Simulation summary

crystal, symmetry, system, method, remark, log10 of the vacancies per host atom needed to trap half of the I (100 °C), log10 of the vacancies per host atom needed to trap half of the I (400 °C), log10 of the vacancies per host atom needed to trap half of the I (800 °C)
Ni2Al3, P-3m1, "I trapped at a vacancy of Al, the lowest of the inequivalent Al sites", r2SCAN+rVV10 on rescaled r2SCAN geometries, "not checked against measurements; the lowest interstitial has a host atom off its site, which may take a high barrier to reach; in the undisturbed crystal it would dissolve less, bind to vacancies much more strongly and perhaps move faster; includes the vacancy's move to another kind of site", -57.1, -31.6, -19.8
cubic rhodium aluminide, Pm3̄m, "bound I–vacancy pair, with the vacancy on the Al site,", r2SCAN+rVV10 on rescaled r2SCAN geometries, "not checked against measurements; the small cell strains the interstitial, raising its energy", -103.3, -57.2, -35.8
cubic ruthenium monosilicide, Pm3̄m, "bound I–vacancy pair, with the vacancy on the Si site,", r2SCAN+rVV10 on rescaled r2SCAN geometries, "not checked against measurements; the small cell strains the interstitial, raising its energy", -86.5, -47.4, -29.3